Calculated properties

At the r²SCAN+rVV10 level, YMoSe3 in #123 shows a mass density of 6.27 g/cc, a signed distance to the hull of all other phases (positive above) of 346 meV per atom, an energy of cohesion of 4.78 eV per atom and an electronic density of states at the Fermi level N(EF) of 0.16 per eV per atom. According to r²SCAN+U+rVV10, WO2Cl2 in #26 has a mass density of 4.62 g/cc and a signed distance to the hull of all other phases (positive above) of -16 meV per atom. Experimentally, WO2Cl2 (orthorhombic) has a density of 4.67 g/cm³ (298 K).